Task: estimate the r2SCAN result for AsSe2Y3 (space group #164).
Answer: λ at the reflectance dip 590 nm and dip reflectance 6 %

Task: estimate the r2SCAN result for AuLa2P4Pd3 (space group #115).
Answer: λ at the reflectance dip 650 nm and dip reflectance 42 %